Computed values

crystal  space group  system  theory  remark  result
hexagonal Hf(0001) with an orthorhombic Zr2Se(010) overlayer  -  -  r2SCAN+rVV10  -  work of separation 3.10 J/m²; shortest distance across 2.57 Å; contact potential -0.933 eV
tetragonal MgF2(110) with a tetragonal CuAlS2(101) overlayer  -  -  r2SCAN+rVV10  -  work of separation 0.702 J/m²; shortest distance across 1.72 Å; interface dipole 0.795 eV
Pb(111) coating on Ta-ended TaN(0001) (ε-TaN type)  -  -  r2SCAN+rVV10  -  work of separation 3.05 J/m²; work of adhesion (at most twice the metal's surface energy) 0.931 J/m²; contact angle 0 degrees; spacing 2.24 Å
Zn0.0625Mg0.9375S0.625Se0.125Te0.25/InP heterojunction on InP(110)  -  -  HSE06 + SOC  this method failed a lab check: barrier for electrons  electron barrier from the first layer into the second -0.820 eV
trigonal AgScSe2(10-12) with a monoclinic MoO2(010) overlayer  -  -  r2SCAN+rVV10  this method failed a lab check: work of separation  work of separation 0.668 J/m²
P-3m1 MgCl2(0001) on Pnnm InS(101)  -  -  r2SCAN+rVV10  -  work of separation 0.263 J/m²; shortest distance across 3.39 Å; interface dipole -0.406 eV
InSe(0001) (P63/mmc) with an orthorhombic NiGe(101) overlayer  -  -  r2SCAN+rVV10  -  shortest distance across 2.36 Å; interface dipole -0.131 eV
ZrNb2Al4 intermetallic  I4/mmm, no. 139  -  r2SCAN  -  volume 17.6 Å³/atom
trigonal CaMg2Bi2(0001)/cubic Ge(100), coincidence cell 2  -  -  r2SCAN+rVV10 with HSE06 band edges  -  valence offset (film less substrate) 0.146 eV; conduction offset (film less substrate) 0.0454 eV
3R-stacked bilayer MoS2  -  -  r2SCAN+rVV10  -  normal stiffness 68.2 GPa/nm; shear stiffness 24.2 GPa/nm; gap between the layers' outermost nuclei 3.11 Å
1L-SnO/1L-WTe2  -  -  r2SCAN+rVV10 with HSE06 band edges  -  electron barrier from the lower sheet into the upper 1.42 eV
Ama2 Sr2SnS4(100) on I-42d CuGaS2(110)  -  -  r2SCAN+rVV10 with HSE06 band edges  -  valence offset (film less substrate) -1.31 eV; conduction offset (film less substrate) 0.0895 eV
W(110) (Im-3m) with a monoclinic Sr2Ru3O10(100) overlayer  -  -  r2SCAN+rVV10  -  work of separation 3.31 J/m²; shortest distance across 1.85 Å; contact potential -0.887 eV
magnesium zinc selenide (MgZn4Se5)  I-4, no. 82  (120) face  r2SCAN  -  surface energy 0.44 J/m2
orthorhombic RuSb2(110) with a cubic Pt(110) overlayer, coincidence cell 2  -  -  r2SCAN+rVV10  this method failed a lab check: work of separation  work of separation 3.23 J/m²
LiPd4Zn8  I4/mmm  (101) surface  r2SCAN  -  surface energy 1.18 J/m2
hexagonal PbI2(0001) [4H polytype] with a rhombohedral Al2O3(01-12) overlayer, coincidence cell 2  -  -  r2SCAN+rVV10  -  work of separation 0.261 J/m²; shortest distance across 3.20 Å; interface dipole 0.157 eV
rhombohedral NaHoS2(10-14) with a cubic ScPd3(100) overlayer  -  -  r2SCAN+rVV10  this method failed a lab check: work of separation  work of separation 1.51 J/m²
P21/m Bi2In4S9(001) on Cc Cu2GeSe3(010)  -  -  r2SCAN+rVV10  -  work of separation 0.757 J/m²; shortest distance across 2.26 Å; interface dipole -0.426 eV
P63/mmc MnAs(10-10) on P-62m CaP(10-10)  -  -  r2SCAN+rVV10 with HSE06 band edges  this method failed a lab check: a barrier's change between two metals on one substrate  electron barrier 0.558 eV; hole barrier 0.469 eV
cubic Mo3Ge(111) with a tetragonal Sn(101) overlayer  -  -  r2SCAN+rVV10  -  work of separation 3.14 J/m²; shortest distance across 2.75 Å; contact potential 0.144 eV
La3Ga2Al9  Immm  -  r2SCAN+rVV10  -  work of adhesion to Cu(111) by r2SCAN+rVV10 2.70 J/m²; wetting ratio with Cu(111) by r2SCAN+rVV10 0.724
film of cubic LaSe(100) on tetragonal CdZnTe2(100) [zincblende (110)]  -  -  r2SCAN+rVV10 with HSE06 band edges  this method failed a lab check: a barrier's change between two metals on one substrate  electron barrier 0.249 eV; hole barrier 1.28 eV
yttrium gallium germanide (Y2GaGe6)  C2/m, no. 12  nonmagnetic calculation  r2SCAN  -  bulk modulus 79 GPa
cubic TiN(100) with a tetragonal MoO2(001) overlayer  -  -  r2SCAN+rVV10  -  work of separation 2.05 J/m²; shortest distance across 1.93 Å; contact potential 1.37 eV
R-3m RbLuO2(10-14) on P2/c ZnWO4(110)  -  -  r2SCAN+rVV10  -  work of separation 1.20 J/m²; shortest distance across 1.86 Å; interface dipole -3.37 eV
cubic Cu(110) with a cubic YPt2(110) overlayer, coincidence cell 3  -  -  r2SCAN+rVV10  -  work of separation 3.18 J/m²; shortest distance across 2.41 Å; contact potential -0.0931 eV
lanthanum oxide (La2O)  Fd-3m, no. 227  -  r2SCAN  -  density 6.31 g/cm³; energy above competing phases 144 meV/atom; cohesive energy 5.47 eV/atom; states at Fermi level 0.45 per eV per atom
Rh(001) coating on HfO2(110) (polar orthorhombic hafnia type)  -  -  r2SCAN+rVV10  this method failed a lab check: a work of adhesion's change between two substrates  work of separation 1.83 J/m²; work of adhesion (at most twice the metal's surface energy) 1.83 J/m²; contact angle 114 degrees
orthorhombic CaSO4(001)/cubic Si(111)  -  -  r2SCAN+rVV10 with HSE06 band edges  -  valence offset (film less substrate) -4.50 eV; conduction offset (film less substrate) 2.60 eV
tetragonal TeO2(101)/cubic ErAuSn(100)  -  -  r2SCAN+rVV10 with HSE06 band edges  4f levels left out  valence offset (film less substrate) -3.34 eV; conduction offset (film less substrate) 0.759 eV
orthorhombic Na2PtO2(010)/orthorhombic YScO3(001), coincidence cell 4  -  -  r2SCAN+rVV10 with HSE06 band edges  -  valence offset (film less substrate) 1.38 eV; conduction offset (film less substrate) -1.74 eV